DFT results

## amorphous phase of In-Ga-Zn-O with 1:4:1 cation stoichiometry, O atom (bonded to 1 Ga and 2 Zn; to 2 Ga and 2 Zn without the defect; 2.89 Å from the defect) at interstitial H (charge -1; as a hydroxyl; nearest metals Ga at 2.2 Å, Ga at 2.7 Å, Ga at 2.7 Å, Ga at 2.8 Å and In at 3.0 Å)
r2SCAN meta-GGA results
remark: such values missed their lab check; a learned potential made the glass; metals trap two of the electrons, and in HSE06 such forms are almost never as stable as charge +1; includes a lasting rearrangement of the glass
quadrupole coupling C_Q of ¹⁷O: 4.82 MHz
field-gradient asymmetry η: 0.76

## amorphous In-Zn oxide (In:Zn = 5:1), O atom (bonded to 4 In; to 3 In without the defect; 2.20 Å from the defect) at an O vacancy with one H 4.1 Å away (charge +1; as H on metal; the missing O was bonded to 4 In; the metals nearest to the vacant site are In at 2.2 Å, In at 2.3 Å, In at 2.5 Å, In at 2.7 Å and Zn at 2.9 Å)
HSE06 on r²SCAN geometries results
remark: such values missed their lab check; a learned potential made the glass; the sign means little, as η is near 1
quadrupole coupling C_Q of ¹⁷O: -0.79 MHz

## zinc-blende SiC, W-for-Si substitution, q = +1, 1 unpaired spin, without phonon-carrier scattering
r²SCAN + T-matrix and Boltzmann transport results
remark: this method missed its lab check on dopants that give free carriers; the defect's scattering is probably a little low; leaves out scattering by the defect's spin or reorientation; the force constants are rough
threshold defect concentration (lowering the lattice thermal conductivity at 300 K by 10%): 9.8e+17 cm⁻³
threshold defect concentration (lowering the lattice thermal conductivity at 300 K by 50%): 2.8e+19 cm⁻³

## low-density a-InGaZnO$_{4}$ (4.75 g/cm³) with interstitial H, 168-atom model no. 4
HSE06 + transition-state theory with r²SCAN prefactors results
remark: a learned potential made the glass; the activation energy is too high, to judge by measurements
log10 of the defect's diffusivity in cm²/s (at 100 °C, Fermi level at the conduction band minimum, with trapping at charge -1): -16.1
log10 of the defect's diffusivity in cm²/s (at 200 °C, Fermi level at the conduction band minimum, with trapping at charge -1): -13.0
log10 of the defect's diffusivity in cm²/s (at 300 °C, Fermi level at the conduction band minimum, with trapping at charge -1): -11.0
log10 of the defect's diffusivity in cm²/s (at 400 °C, Fermi level at the conduction band minimum, with trapping at charge -1): -9.7

## wurtzite AlN [P63mc], O on N's site next to Zr on Al's site, charge 0, spin 1, about Cs symmetry, nucleus: Al with 3 N at 1.88 to 1.93 Å and 1 O at 1.97 Å, 2.76 Å from the atom with the most spin
DD-PBE0 on HSE06 geometries results
remark: the ground state is unsure; the isotropic part lacks core polarization
isotropic ²⁷Al hyperfine coupling a: 26.2 MHz
axial ²⁷Al hyperfine coupling b (A∥ = a + 2b): 4.63 MHz

## (Mg, Nb)-codoped t-HfO$_{2}$ (P42/nmc) with dopants on 3.12% and 6.25% of cation sites, respectively, zero stress, one Hf$_{29}$Nb$_{2}$MgO$_{64}$ special quasirandom structure (SQS)
r2SCAN meta-GGA results
remark: not checked against measurements; the tetragonal cell has distorted in this method
shortest edge of the pseudocubic cell: 5.056 Å
middle edge of the pseudocubic cell: 5.080 Å
longest edge of the pseudocubic cell: 5.222 Å

## H atom on the mixed Al/Ir-terminated IrAl(110) surface bearing 8.8 CH$_{3}$/nm², 1.02 nm² of surface per periodic cell
rev-vdW-DF2 results
remark: this method missed its lab check on clean surfaces
formation energy (against H2(g)): -0.36 eV
change in adsorption energy from the clean surface (positive if weaker): 0.26 eV

## Si, Au–Fe defect pair ($\mathrm{Au_{Si}}$–$\mathrm{Fe_{i}}$), charge q = -1, electron spin 2, symmetry ≈ Cs
r²SCAN on HSE06 geometries results
remark: the ground state is unsure
net spin on all the Au atoms: 0.14 electrons
net spin on all the Fe atoms: 2.69 electrons
net spin on all the Si atoms: 1.17 electrons

## p-OSG (SiCOH) with 2 CH3 per 3 Si (cell composition Si$_{27}$C$_{18}$O$_{45}$H$_{54}$), reaction Si-CH3 + H2S → Si-SH + CH4 of one molecule with one Si-CH3 bond, for one 1.84 Å Si–C bond selected for low product energy, attacked Si coordinated by 3 O and 1 C, leaving C by 3 H and 1 Si, at 109°, 111° and 113° to the breaking bond
r²SCAN+rVV10 results
remark: barely checked against measurements; the glass is a bond-switching model; probably about 0.2 eV too low, to judge by coupled cluster on molecules
transition-state energy (relative to the free gas and the empty glass): 2.52 eV
activation barrier (from the molecule's lowest state beside the bond): 2.88 eV

## POF$_{3}$* dissociation to PF$_{3}$* + O* at the (100) surface of rhodium
harmonic transition-state theory on r²SCAN+rVV10//rev-vdW-DF2 results
remark: the same calculation in rev-vdW-DF2 missed its lab check on barriers
log10 of the forward rate constant in s⁻¹ (200 °C): 10.7
log10 of the forward rate constant in s⁻¹ (300 °C): 11.1
log10 of the forward rate constant in s⁻¹ (400 °C): 11.4
log10 of the backward rate constant in s⁻¹ (300 °C, per site at unit coverages): 6.1
log10 of the reaction probability per collision from the gas (300 °C): 0.0

## amorphous phase of In-Ga-Zn-O with 5:1:6 cation stoichiometry, O atom (bonded to 1 In and 2 Zn at 1.86 to 2.12 Å), quenched sample no. 5, free of defects
r²SCAN with semicore states results
remark: such values missed their lab check; a learned potential made the glass
quadrupole coupling C_Q of ¹⁷O: 4.98 MHz

## aqueous cleavage of the Si-Si bond of SiH(OSiH3)2-SiH3 (a cluster model of silicon's native oxide) by HF with H3O⁺, direct mechanism without adduct formation, not the lowest-energy route found, 3 extra explicit waters, 1 mol L⁻¹ pre-associated etchant
PBE0-D3(BJ)/SMD//B3LYP-D4 results
remark: this method missed its lab check
Gibbs energy barrier at 25 °C (largest rise from the reactants or any minimum reached first): 134.7 kJ/mol